Calculated properties

We ran PBEsol on a (10$\bar{1}$0)-oriented surface of hexagonal Hf$_{3}$Sb$_{2}$S$_{3}$ (P$\bar{6}$2m) (18.7 Å thick film) and found that its mean distance to the closest neighbouring atom is 2.546 Å, its film thickness measured between the outermost atomic centers is 17.26 Å and its closest atom–atom distance is 2.283 Å.
When a (0 1 0)-oriented surface of monoclinic SnGeO$_{4}$ (P2$_{1}$/c) (7.0 Å thick film) is calculated with PBEsol, the mean distance to the closest neighbouring atom is 1.896 Å, the film thickness measured between the outermost atomic centers is 6.664 Å and the closest atom–atom distance is 1.824 Å.
We ran LDA on Sn substituting for Sb (site 1 of 2) in a sheet of GeSb2S2Te2 (25% Sn) (remark: doubtful) and found that its work function Φ is 5.06 eV.
We ran LDA on monoclinic W$_{2}$SSe$_{2}$Te (Cm) and found that its calculated minimum direct band gap is 1.202 eV.
When a two-dimensional crystal of monoclinic Bi$_{2}$Sb$_{2}$S$_{3}$Te$_{3}$ (Cm) (1 layer thick) is calculated with r²SCAN+D3(BJ) (remark: doubtful: it includes the strain energy of another functional's geometry), the formation energy per atom is -0.19 eV per atom.
We ran r2SCAN on a gallium-on-tin substitution ($\mathrm{Ga_{Sn}}$) (site 3 of 4) in trigonal tin germanide SnGe (P3m1) (site fraction 1/16) (remark: doubtful) and found that its energy of substitution is -0.19 eV.
We ran rev-vdW-DF2 on a neutral selenium monovacancy ($\mathrm{V_{Se}}$) in trigonal ZrSnS$_{3}$Se (P3m1) (24-atom supercell, referenced to the pure elements) and found that its defect formation energy is 3.29 eV.
When a (11$\bar{2}$0)-oriented surface of trigonal Cd$_{2}$HgS$_{2}$Se (P3m1) (6.4 Å thick film) is calculated with PBE, the calculated bandgap energy is 1.32 eV.
We ran LDA on orthorhombic intermetallic NiAuSn$_{8}$ (C222) and found that its calculated bandgap energy is 0.00 eV.
When orthorhombic ZnAsS (Pnma) is calculated with r2SCAN, the calculated bandgap energy is 0.00 eV.
We ran PBE0@PBE on a (1 0 0)-oriented surface of monoclinic ZrO$_{2}$ (P2$_{1}$/c) (5.1 Å thick film) and found that its EA is 2.99 eV. As measured, ZrO2 (phase not stated) has an electron affinity of 2.07 eV.
When a (1 1 0)-oriented surface of tetragonal intermetallic Co$_{2}$GaAl (P4/mmm) (4.1 Å thick film) is calculated with PBE, the mean distance to the closest neighbouring atom is 2.477 Å, the film thickness measured between the outermost atomic centers is 2.473 Å and the closest atom–atom distance is 2.467 Å.
We ran PBE on a (10$\bar{1}$0) slab of tantalum niobium nitride TaNb$_{2}$N$_{3}$ (approximately 7 Å in thickness, {11-20}-oriented in the parent hexagonal frame, phosphorus in place of the outermost nitrogen) and found that its work function Φ is 4.21 eV.
We ran PBEsol on the (010) surface of InAlN2 (Pmc21) (11.5 Å film) and found that its surface energy is 1.63 J/m2.
When a neutral cadmium monovacancy ($\mathrm{V_{Cd}}$) in stannite Cu$_{2}$CdSnS$_{4}$ (supercell size: 32 atoms) is calculated with r²SCAN+rVV10 (remark: doubtful: the moment doesn't fit the electron count, so bands are partly filled on this k-mesh), the calculated maximum bandgap in the neighbourhood of the Fermi energy is 0.511 eV and the calculated gap between the highest occupied and lowest unoccupied levels is 0.000 eV. Experimentally, undoped Cu2CdSnS4 (I-42m) has a band gap of 1.41 eV.
When a sheet of HfSnS4 (C2/m) (2 layers) is calculated with PW91, the ionization potential (IP) is 6.56 eV.